DFT results

We ran r2SCAN on La3In5O12 (space group Ia-3d) and found that its isotropic average of the lattice thermal conductivity tensor at 300 K without isotopic disorder (phonon Boltzmann equation, r2SCAN meta-GGA) is 4.58 W/m·K and its four-phonon contribution to the total scattering rate of heat-carrying phonons at 300 K (BTE, r2SCAN) is 3.7 %.